First-principles data

We ran PET-OMat-S (machine-learned potential) on NaCuGa2Te4 (No. 121) (remark: without LO-TO splitting) and found that its top zone-centre optical mode is 205 cm^-1.
When Nb4Co3Ni3Ti2 (No. 6) is calculated with HSE06 hybrid DFT, the formation energy is -0.03 eV per atom.
We ran r2SCAN meta-GGA on ordered Hf0.5Zr0.5IrCoTl (No. 115) and found that its cell volume per atom is 16.9 A^3/atom.
When ordered Mg0.5Zn0.5S0.5Se0.5 (No. 160) (+2% biaxial strain in the (10-10) plane, other dimensions held) is calculated with DFT (PBEsol) (remark: without LO-TO splitting), the top zone-centre optical mode is 324 cm^-1.
We ran r2SCAN meta-GGA on TiFe2Al (P4/mmm) (-2.25% biaxial strain in the (100) plane, other dimensions held) and found that its calculated VBM–CBM gap is 0.00 eV.
We ran DFT (PBEsol) on Cu3PTe4 (No. 215) and found that its formation energy is 0.03 eV per atom.
When CuAsSeTe (R-3m) is calculated with HSE06+D3(BJ), the calculated VBM–CBM gap is 0.65 eV.
We ran SevenNet-0 (machine-learned potential) on ordered InAs0.875Sb0.125 (No. 115) (+3.6% biaxial strain in the (001) plane) and found that its E_strained − E_unstrained is 12.37 meV/atom and its mean in-plane stress σ_∥ (positive = tensile) is 1.783 GPa.